DFT results

Calculations on La₂Ni₃Zn intermetallic in Fmmm, #69 with r²SCAN yield a mean Bader basin volume V_Bader of La of 22.4 Å^3, a mean Bader basin volume V_Bader of Ni of 18.9 Å^3 and a mean Bader basin volume V_Bader of Zn of 18.4 Å^3.
Calculations on Ni9Si4B2 in I-42m with r²SCAN yield a 3d orbital population per Ni atom (occupied states) of 8.9, an occupied Ni 3d band centre relative to EF of -2.72 eV, a 3p orbital population per Si atom (occupied states) of 3.0, an occupied Si 3p band centre relative to EF of -4.96 eV, a 2p orbital population per B atom (occupied states) of 2.7 and an occupied B 2p band centre relative to EF of -5.61 eV.
With r²SCAN + SOC, we obtain for C7H4N2F2 in P-1 a spin-orbit-induced spin splitting in the valence band of 0.00 meV, a spin-splitting parameter α of the valence band of 0.00 eV Å, a conduction-band spin splitting Δc of 0.00 meV and a spin-splitting parameter α of the conduction band of 0.00 eV Å.
Calculations on Mn₃Zn₇ intermetallic in C2/m, #12 with r²SCAN yield a saturation magnetization of 0.88 T and a spin polarization ratio at the Fermi level of -36 %.
Calculations on C14H8Cu2N14 in P21/c with r²SCAN+rVV10 shifted to the HSE06 gap yield an optical absorption edge at 1 μm⁻¹ (direct transitions only) of 3.52 eV, a calculated energy difference ΔE (absorption onset minus band gap) of 0.02 eV, an optical absorption edge at 10 μm⁻¹ (direct transitions only) of 3.85 eV, an α at 589 nm (direct transitions only) of 0.00 per μm and an ideal solar cell efficiency η (thickness L = 0.5 μm, direct absorption) of 1.1 %.
Calculations on Ba₆RhSe₂Br₃ in C2/m, #12 with r²SCAN+rVV10 yield an unscreened plasma frequency of 0.88 eV, a square root of the mean-square Fermi velocity of 1.26 ×10⁵ m/s, a λ × ρ0 of 88.9 ×10⁻¹⁶ Ω m², a lowest plasma frequency ωp of 0.75 eV, a maximum Drude plasma frequency of 1.04 eV and a product of bulk resistivity and mean free path (ρ0λ) along the optimal axis of 67.6 ×10⁻¹⁶ Ω m².
With r²SCAN shifted to the HSE06 gap, we obtain for La₂CdPdO₆ (lanthanum cadmium palladium oxide) in P2₁/c, #14 a principal index of refraction at λ = 589 nm with vibration direction 51° from c of 2.49, a RI at 589 nm (vibration direction 16° from a) of 2.53 and a real part of the refractive index for E ∥ b at 589 nm of 2.55.
With r²SCAN, we obtain for NiPt₅Cu₆ intermetallic in Immm, #71 a density of states at the Fermi level of 0.65 per eV per atom.